First-principles data

| Formula | Case | Theory | Remark | Shortest Rh–Rh bond length [angstrom] | d_max(Rh–Rh) [angstrom] | Substrate–adsorbate bond distance d(Rh–Cl) [angstrom] |
|---|---|---|---|---|---|---|
| pristine Rh(111) | surface Rh atom (bonded to 9 Rh, and to Cl of the adsorbate; level with the adsorbate-free surface's top heavy atom; one of 5 alike) beside reacted SiMeCl3 (split into CH3Cl2Si (on Rh) and Cl (on Rh)), surface coverage 1.01 nm⁻² | r2SCAN+rVV10 | other products may be lower | 2.62 | 2.77 | 2.45 |